Calculated properties

crystal & symmetry & system & theory & remark & activation energy for Os-vacancy-mediated diffusion at equilibrium under Os-rich conditions, referenced to the most stable site [eV] & equilibrium activation energy Q for diffusion via Os vacancies in the Al-rich limit, measured from its lowest-energy site [eV] \\
\hline
OsAl & Pm-3m, cubic & Mn impurity, chemical-potential range limited by precipitation of the pure elements or by vacancies forming spontaneously, without other compounds as competing phases & PBEsol on r2SCAN geometries & the same calculation in r2SCAN missed its lab check; this route is in doubt & 4.56 & 3.63 \\